Calculated properties

Ti4In3 (I4/mmm) | r²SCAN | total magnetic moment per atom: 0.00 μB/atom
Ba8In2Ga (P-1), gap: HSE06, wavelength: 193, period: 100, width: 30, height: 150 | PBEsol, with independent particles | index of refraction of the film at 193 nm: 0.52 | Im(ñ) of the film at 193 nm: 1.11
CaWO4 (I41/a) | strained cells' stresses (r2SCAN) | input longitudinal modulus for the AMSET calculation: 136 GPa
chalcopyrite-type zinc germanium diphosphide | r2SCAN's bands fitted to HSE06's (with spin-orbit coupling) | E_CBM − E_VBM of the bands used (HSE06+SOC): 1.86 eV
double perovskite PtZnLa2O6 | the Bethe-Salpeter equation for an X-ray absorption spectrum (on r2SCAN's bands) (remark: at one of O's 3 sites) | BSE absorption cross-section at the first O K-edge peak: 1.65 Mb
CdHg2Te3 (Imm2, orthorhombic) | r2SCAN with independent particles and HSE06's gap, where absorption reaches 1 per μm | photon energy at which the absorption coefficient reaches 1 μm⁻¹: 0.62 eV
Al2SiTe (I-42d, tetragonal) | AMSET without the carriers' screening of phonons (r2SCAN's bands fitted to HSE06's, with spin-orbit coupling) | POP share of the total electron scattering rate at 600 K (pure crystal): 88 % | AMSET peak σS² along the most favourable axis divided by σS² along the least favourable axis at equal n-type doping and 600 K: 2.1 | (S²σ)_max along the best-performing axis (n-type, T = 600 K, AMSET): 34.4 μW/(cm K²) | AMSET n-type conductivity at 600 K for n = 10¹⁹ cm⁻³: 91 S/cm | electron mobility at n = 10¹⁹ cm⁻³ and 600 K (AMSET): 57 cm2/V·s
HgCuAgGeTe4(114) slab (I-4, tetragonal) | r2SCAN+rVV10 | surface energy γ: 0.46 J m-2